Calculated properties

With r²SCAN+rVV10 with HSE06 band edges, we obtain for interstitial Li in PtS2 (space group R-3m) (in the growth that favours it most) (remark: further charges may be stable) a defect formation energy of the +1 charge state for E_F at the valence band edge of -0.80 eV.
Calculations on interstitial F in diamond cubic Si (space group Fd-3m) with HSE06 hybrid DFT yield a (1+/1−) defect level above the top of the valence band of 0.80 eV and a (1+/1−) defect level below the bottom of the conduction band of 0.34 eV.
With r²SCAN with HSE06 band edges, we obtain for oxygen at the fluorine position (O_F) in SrTaF7 (space group P2_1/m) (Wyckoff position 4f (0.19, 0.08, 0.64)) a (2+/1+) defect level above the top of the valence band of 1.62 eV, a (2+/1+) defect level below the bottom of the conduction band of 6.23 eV, a (1+/0) defect level above the top of the valence band of 1.62 eV, a (1+/0) defect level below the bottom of the conduction band of 6.23 eV, a (0/1−) defect level above the top of the valence band of 3.74 eV and a (0/1−) defect level below the bottom of the conduction band of 4.11 eV.
With r²SCAN+rVV10 with HSE06 band edges, we obtain for Sn on Ca's site in Ca5Sn2As6 (space group Pbam) (site 4g at 0.12 0.24 0, in the growth that favours it most) (remark: further charges may be stable) a formation energy with the Fermi level at midgap of 0.68 eV.